Computed values

formula & system & method & remark & result \\
\hline
α-In$_2$Se$_3$-type In$_2$SSe$_2$ QL, atomic order Se-In-S-In-Se (bottom first) & in a form that is polar, but stacked as AbBaC, on its own relaxed lattice & r2SCAN & not checked against measurements & energy relative to the polar form 7.32 meV per 5-atom cell \\
amorphous Ga-Zn oxide (Ga:Zn = 2:1) & O atom (bonded to 3 Ga; 2.77 Å from the defect) at an O vacancy holding one H (charge -1; as H on metal; the missing O was bonded to 3 Ga; nearest metals Ga at 1.5 Å, Ga at 1.7 Å, Ga at 2.1 Å, Zn at 3.6 Å and Ga at 3.6 Å) & LAK on r²SCAN geometries & such values missed their lab check; a learned potential made the glass; metals trap two of the electrons & quadrupole coupling C_Q of ¹⁷O 6.41 MHz \\
an adlayer of atomic Si on Al/Cu-terminated θ-CuAl2(101) & 1.41 nm² cell & rev-vdW-DF2 & not checked against measurements; the surface itself rearranges; lies above a mixture of thinner and denser layers in rev-vdW-DF2 & mean formation energy per adsorbate (6.4 per nm², against SiH4(g) and H2(g)) -0.18 eV; mean formation energy per adsorbate (8.5 per nm², against SiH4(g) and H2(g)) -0.07 eV \\
the transition state in the aqueous cleavage of the Si-N bond of Si(CH3)3-NHSiH3 (a cluster model of SiCN) by H2PO4⁻ & 3 further explicit waters, etchant at 1 mol/L, direct path with no adduct; at this point: Si-O forms and Si-N breaks & B3LYP-D4/C-PCM & - & Si-N distance (bond to the leaving group) 1.936 Å; magnitude of the imaginary frequency 52 cm-1; Si-O distance (forming bond) 2.839 Å; angle between the forming bond and the bond to the leaving group 179 degrees \\
non-crystalline Ga-Zn oxide of metal composition Ga:Zn = 1:2 & O atom (bonded to 4 Zn; 2.86 Å from the defect) at an O vacancy (charge +2; the missing O was bonded to 1 Ga and 2 Zn; nearest metals Zn at 2.0 Å, Ga at 2.0 Å, Zn at 2.2 Å, Ga at 3.2 Å and Zn at 3.2 Å) & r2SCAN & not checked against measurements; a learned potential made the glass; includes a lasting rearrangement of the glass; without the cell's charged background, about 0.2 eV higher per unit of positive charge; with the core hole its sign may differ & initial-state O 1s binding-energy shift (relative to its element's mean in the defect-free film) 0.08 eV; initial-state O 1s binding-energy shift (relative to the same atom without the defect) 0.09 eV \\
hydroxyl-terminated α-Al$_2$O$_3$(0001), 15.3 bridging OH per nm² & reaction W(CO)6 → W(CO)5* + CO (neutral ligand's displacement), periodic surface cell, 1.37 nm² & r²SCAN+rVV10 & - & W-O distance at the transition state (a bond that the reaction forms) 3.38 Å; W-C distance at the transition state (a bond that the reaction breaks) 3.22 Å; lower bound on the transition state's imaginary frequency 80 cm-1 \\
gaseous PCl2(OSiMe3) & name: dichloro(trimethylsiloxy)phosphine & CCSD(T)//ωB97X-D3(BJ) & not checked against measurements & vertical ionization energy 9.83 eV; adiabatic ionization energy 8.88 eV; adiabatic electron affinity 0.90 eV; anion vertical detachment energy 3.15 eV \\
second transition state in the aqueous cleavage of the Si-O bond of Si(CH3)(OH)2-OSiH3 (a cluster model of a low-k organosilicate) by F⁻ & 4 further explicit waters, etchant at 1 mol/L, associative path; at this point: Si-O breaks & ωB97M-V/SMD//B3LYP-D4 & - & Si-O Wiberg bond order (bond to the leaving group) 0.22; intrinsic atomic orbital charge on the central Si 1.84 e; intrinsic atomic orbital charge on the leaving O -1.04 e \\